Simulation summary

At the hybrid DFT (HSE06) level, the (0 1 0) surface of ScTa₂Ru in Immm, no. 71 (6.7 Å thick) shows a mean density of states in a window of roughly ±0.2 eV centred on EF of 0.801 states/eV per atom.
At the hybrid DFT (HSE06) level, a (001)-cut slab of CoRh₂Te₄ (approximately 12 Å thick, indexed in the ordered unit cell, with S on the outermost Te sites) shows a mean density of states in a window of roughly ±0.2 eV centred on EF of 0.363 states/eV per atom.
At the DFT (LDA) level, the (110) surface of Hf2Au3 in P4/nmm (9.9 Å film) shows a mean density of states in a window of roughly ±0.2 eV centred on EF of 0.523 states/eV per atom.
At the DFT-PBEsol level, the (1 0 0) surface of RuIr₄ in I4/m, no. 87 (6.0 Å thick) shows a mean density of states in a window of roughly ±0.2 eV centred on EF of 1.405 states/eV per atom.
At the DFT (r2SCAN) level, the (1 0 0) surface of LaIr₂Ge₂ in P4/nmm, no. 129 (6.4 Å thick) shows a mean density of states in a window of roughly ±0.2 eV centred on EF of 0.466 states/eV per atom.
According to hybrid DFT (HSE06), the (100) surface of IrPt3 in P4/nmm (4.1 Å film) has a mean density of states in a window of roughly ±0.2 eV centred on EF of 1.220 states/eV per atom.
At the r2SCAN+rVV10 level, a 2D sheet of ScCl in R3̄m, no. 166 (1L) shows a mean density of states in a window of roughly ±0.2 eV centred on EF of 1.637 states/eV per atom.
According to DFT (r2SCAN), a (100)-cut slab of SrScSn (approximately 7 Å thick, indexed in the ordered unit cell, with Zr on the outermost Sc sites) has a mean density of states in a window of roughly ±0.2 eV centred on EF of 1.286 states/eV per atom.
According to DFT-PBEsol, the (1 1 0) surface of V₃Mn₂Co in P4/mmm, no. 123 (4.0 Å thick) has a mean density of states in a window of roughly ±0.2 eV centred on EF of 1.059 states/eV per atom and a maximum site-projected spin moment of 0.000 μ_B.
At the DFT (LDA) level, a 2D sheet of ZrVTe₄ in P2/m, no. 10 (2-layer slab) (remark: doubtful) shows a mean density of states in a window of roughly ±0.2 eV centred on EF of 0.638 states/eV per atom and a spin polarization P close to the Fermi level of 64.54 %.
At the r2SCAN+SOC level, the (1 0 0) surface of Ta₂Pd₄Au₃ in C2/m, no. 12 (8.4 Å thick) shows a mean density of states in a window of roughly ±0.2 eV centred on EF of 0.486 states/eV per atom.
According to DFT-PBEsol, the (1 0 0) surface of Fe₃PtNi₂ in Pmma, no. 51 (5.5 Å thick) has a mean density of states in a window of roughly ±0.2 eV centred on EF of 1.028 states/eV per atom, a spin polarization P close to the Fermi level of -58.02 % and a maximum site-projected spin moment of 3.075 μ_B.
According to DFT-PBEsol, the (1 1 0) surface of IrRhAl₂ in Fm3̄m, no. 225 (4.2 Å thick) has a mean density of states in a window of roughly ±0.2 eV centred on EF of 0.669 states/eV per atom.
At the DFT-PBEsol level, a (112̄0)-cut slab of BaAuGe (approximately 9 Å thick, indexed in the ordered unit cell, with Ca on the outermost Ba sites) shows a mean density of states in a window of roughly ±0.2 eV centred on EF of 0.864 states/eV per atom.
At the HSE12s level, the (110) surface of B2 VRu in Pm-3m (8.4 Å film) shows a mean density of states in a window of roughly ±0.2 eV centred on EF of 0.748 states/eV per atom.
According to r2SCAN+SOC, the (1 1 0) surface of TiPtCuAl in F4̄3m, no. 216 (10.8 Å thick) has a mean density of states in a window of roughly ±0.2 eV centred on EF of 0.473 states/eV per atom.